Computed values

rhombohedral Mg$_2$Co$_3$MnS$_8$ (R-3m) was studied in r²SCAN, where its volume per atom equals 17 Å3/atom.